{"compound": "SiO₂ on polar-face GaN", "system": "O vacancy (charge +2; 0.7 Å into the amorphous SiO2 from the interface at the Ga face (0001) of GaN; nearest its centre are N at 2.3 Å, Ga at 2.3 Å and Si at 2.4 Å) in a stack", "method": "PBEsol on HSE06 geometries", "remark": "atoms' shifts narrowly missed their lab check; one small model of the interface", "initial-state N 1s binding-energy shift caused by the defect (one atom 3.9 Å from the defect's centre) [eV]": 0.88, "initial-state Si 2p binding-energy shift caused by the defect (one atom 4.0 Å from the defect's centre) [eV]": 1.17, "initial-state N 1s binding-energy shift caused by the defect (one atom 4.1 Å from the defect's centre) [eV]": 0.73, "initial-state Si 2p binding-energy shift caused by the defect (one atom 4.1 Å from the defect's centre) [eV]": 1.24, "initial-state O 1s binding-energy shift caused by the defect (one atom 4.2 Å from the defect's centre) [eV]": 0.66}